Calculated properties

r2SCAN+rVV10 run on a Ga dangling bond (backed by three N) near the interface of SiO2 on the polar faces of GaN, 0.7 Å into the GaN from interface 1, the Ga face, (0001), of GaN against SiO2, total charge 0, reaction: among the atoms of Ga-H + NH3, a step that breaks Ga-H and N-H and forms Ga-N and H-H (remark: one path at one site in one model; a more direct path may be much lower; not checked against measurements) finished: energy of the transition state relative to the neutral passivated site alone and NH3 in the gas = -0.27 eV
RPBE run on Si dangling bond back-bonded to three O atoms near the interface of SiO₂ on Si₀.₅Ge₀.₅(001) strained to Si, 3.6 Å into the amorphous SiO2 from interface 2, total charge 0, reaction: Si-H + NH3 → Si-NH2 + H2 (remark: one path at one site in one model; not checked against measurements) finished: energy of the transition state relative to the neutral passivated site alone and NH3 in the gas = 1.86 eV